r²SCAN+rVV10 gives a (0001) slab of GaN in the wurtzite structure between the SrO faces of shorted SrNbO3(001) electrodes (8 cation planes thick, cubic perovskite SrNbO3 strained to fit the film, abrupt single-domain model, at the interface that the polarization points away from) (remark: not checked against measurements; an electrode reconstructed) an areal density of contacts from the film's N to the electrode's Sr of 17.7 per nm², a shortest length of contacts from the film's N to the electrode's Sr of 2.43 Å, a mean length of contacts from the film's N to the electrode's Sr of 2.63 Å, an areal density of contacts from the film's Ga to the electrode's Sr of 17.7 per nm², a shortest length of contacts from the film's Ga to the electrode's Sr of 2.82 Å and a mean length of contacts from the film's Ga to the electrode's Sr of 3.21 Å.